DFT results

PBEsol gives TlNiScF6 (P312) (remark: without LO-TO splitting) a highest optical phonon frequency at Γ of 476 1/cm.